orthorhombic thallium fluoroberyllate [Pnma, #62] | DFT-r2SCAN | rms displacement along one axis at 0 K (Tl) 0.047 Å | rms displacement along one axis at 0 K (Be) 0.067 Å | rms displacement along one axis at 0 K (F) 0.084 Å
tetragonal RuMnO4 [I4_1md, #109], 300 K | r²SCAN+U | frequency below which heat is carried (50%) 103 cm-1 | frequency below which heat is carried (90%) 229 cm-1